{"compound": "bare Co(0001) surface", "system": "ordered monolayer of the alcohol C4H10O (R-OH → RO* + ½ H2, R = butyl), 1-molecule cell, 4.76 molecules/nm²", "method": "r2SCAN+rVV10 on rev-vdW-DF2 geometries", "remark": "not checked against measurements; uncertain by about 0.2 μB", "change in spin moment of the ferromagnetic slab upon adsorption [μB per molecule]": 0.4}